Simulation summary

We ran PBEsol + defect scattering theory on a calcium monovacancy (V$_{\mathrm{Ca}}$) in CaSi (#63) (remark: not checked against measurements) and found that its orientationally averaged specific residual resistivity (dilute limit) is 27.7 μΩ cm per at.%.

When Si on Ta's site in Ta2Si (I4/mcm) is calculated with PBEsol + defect scattering theory (remark: not checked against measurements; spin-orbit coupling would change it), the orientationally averaged specific residual resistivity (dilute limit) is 34.8 μΩ cm per at.%.